DFT results

[LDA] ordered CsGeI1.5Br1.5 in Cm (remark: doubtful: the gap is so narrow that the bands may be inverted): hole effective mass mh* harmonically averaged over directions = 0.036 m0
[PBE+D3(BJ)] HfSSe5Sn2 in Cm, 2D form, number of layers: 1 (remark: doubtful): ionization potential = 5.88 eV
[r²SCAN+D3(BJ)] La2O7Si2 in P21/m, chlorine incorporated on the oxygen sublattice (Cl(O)) (site 4 of 5), on 1 of 28 sublattice sites (remark: doubtful: it includes the strain energy of another functional's geometry): energy of substitution = 5.66 eV
[PBEsol] C2VZr in P4/mmm, neutral carbon monovacancy (v(C)) (next to 2 V and 4 Zr), 32-atom supercell at +1.5% (001) epitaxial strain: density of states within about 0.4 eV of the Fermi energy = 0.436 states/eV per atom
[r2SCAN] Ge3LaRh in I4mm, (100) surface plane, d_slab = 4.4 Å: average distance from each atom to its closest neighbor = 2.611 angstrom, film thickness measured between the outermost atomic centers = 2.639 angstrom, shortest interatomic distance = 2.448 angstrom
[PBE+D3(BJ)] Mg2Cd in Cmcm, Pb substituting for Mg (next to 6 Cd and 6 Mg), 1 in 24 (remark: doubtful: it includes the strain energy of another functional's geometry): energy of substitution = 0.39 eV
[SevenNet-0 (machine-learned potential)] PtAuSn8 in C222, (010) surface, 11.8 Å film: surface energy σ = 0.17 J/m2
[LDA] ordered Al0.75Ga0.25Te0.25Se0.75 in Cm (remark: doubtful: it includes the strain energy of another functional's geometry): heat of formation = -0.56 eV per atom
[rVV10] ordered W0.5Mo0.5S2 in P-3m1, neutral tungsten monovacancy (V(W)), periodic cell with 36 atoms: mean radial displacement of the defect's first coordination shell (positive outward) = -0.001 angstrom, max. displacement of host atoms = 0.333 angstrom
[HSE03] ordered YIn0.5Ga0.5AlN3 in P1: theoretical widest band gap in the vicinity of the Fermi level = 3.234 eV, theoretical occupied-unoccupied gap = 3.234 eV
[r2SCAN] Ni4Pt in C2/m (remark: doubtful: the cells may be in different spin or electronic states, so their differences needn't come from the stated change): density of states within about 0.4 eV of the Fermi energy = 1.019 states/eV per atom, spin polarization near the Fermi level = -69.14 %, largest local magnetic moment (spin contribution) = 0.885 μB
[PBEsol] Ag3AuCu2In2 in Pmm2: crystallographic density Dx = 10.75 g/cm³, unit-cell edge length a = 2.978 angstrom, average distance from Au to its 10 nearest neighbors = 2.812 angstrom
[PBE] monoclinic HNaO, fluorine incorporated on the oxygen sublattice (F(O)), 25% F doping, +0.75% biaxial strain in the (010) plane: theoretical widest band gap in the vicinity of the Fermi level = 2.443 eV, theoretical occupied-unoccupied gap = 0.855 eV
[r2SCAN] N3TiZr2 in I4/mmm, (110) surface plane, d_slab = 4.5 Å: work function Φ = 2.38 eV
[r2SCAN] CoLi2P2V in P-4m2: theoretical band gap = 0.00 eV
[SevenNet-l3i5 (machine-learned potential)] MnO6SnSr2 in P-3m1: arithmetic mean of the Voigt and Reuss shear moduli = 17.86 GPa, Hill-averaged Young's modulus = 49.30 GPa, stiffness matrix element C11 = 116.8 GPa, stiffness matrix element C12 = 36.39 GPa, stiffness matrix element C13 = 23.17 GPa, stiffness matrix element C33 = 242.1 GPa
[PBE+D3(BJ)] Ge3Si in P63mc, (10-10) surface, 3.4 Å film, hydrogen-capped: ionization potential = 4.84 eV
[PET-OMat-S (machine-learned potential)] Mg8Si3Ge in Pm-3m: heat of formation = -0.18 eV per atom
[PBEsol] SrVN2 in P21/c, (010) surface, 11.0 Å film: work function Φ = 2.99 eV
[r2SCAN] ordered Ga0.2Al0.8N in R3m, tin incorporated on the gallium sublattice (Sn(Ga)), on 1 of 4 sublattice sites (remark: doubtful: it includes the strain energy of another functional's geometry): energy of substitution = 3.88 eV
[PBE0@PBE] F3Ga in R-3c: theoretical band gap = 7.67 eV; vs experiment: band gap 9.6 eV (rhombohedral)
[PW91] ordered TlBr0.5Cl0.5 in P4/mmm: ΔE_mix vs. Fm-3m TlBr and Fm-3m TlCl = 8.072 meV/atom
[LDA] CoFe in Pm-3m, (110) surface plane, d_slab = 15.6 Å: density of states within about 0.2 eV of the Fermi energy = 0.859 states/eV per atom, spin polarization near the Fermi level = -58.69 %, largest local magnetic moment (spin contribution) = 2.697 μB
[PBE] Ag2Al3, (001) slab, ~10 Å thick, indexed on the ordered crystal's axes, outermost Al replaced by Ga: average distance from each atom to its closest neighbor = 2.700 angstrom, height difference Δz between the highest and lowest atoms = 8.425 angstrom, first-neighbor distance from a substitutional site to the film's host atoms = 2.733 angstrom
[PBE] GeSiW in I4mm, (110) surface plane, d_slab = 9.2 Å: work function Φ = 4.20 eV
[PBE+D3(BJ)] I2SSb2Se in Pmn21, neutral native sulfur interstitial (S(i)), periodic cell with 24 atoms: max. displacement of host atoms = 1.334 angstrom
[r2SCAN] ordered Ga0.5Al0.5P in Pmc21, (010) surface plane, d_slab = 20.0 Å: ionization potential = 5.63 eV
[PBE] L10 GaMn: volume per atom = 13.4 A^3/atom
[vdW-DF-C09] InPbPt5 in P4/mmm, neutral indium antisite on the platinum site (In(Pt)) (12-fold site), periodic cell with 28 atoms: density of states within about 0.4 eV of the Fermi energy = 0.413 states/eV per atom
[r2SCAN] AlLaO6Y2 in Cmc21: average electron effective mass = 0.57 m0
[PBEsol] Pb3Se2Te in Immm, (001) surface plane, d_slab = 19.8 Å: theoretical band gap = 0.18 eV
[rSCAN] Fe2Th in Fd-3m: density of states within about 0.4 eV of the Fermi energy = 1.126 states/eV per atom, spin polarization near the Fermi level = -30.56 %, largest local magnetic moment (spin contribution) = 2.431 μB